DFT results

Compound; Space group; Theory; Lowest zone-centre optic mode frequency (negative when imaginary) [1/cm]
Ni6Pd5Pt; Pmm2; MACE-MPA-0 (machine-learned potential); 24.17
ZrCaSeO6; P312; BEEF-vdW; 66.66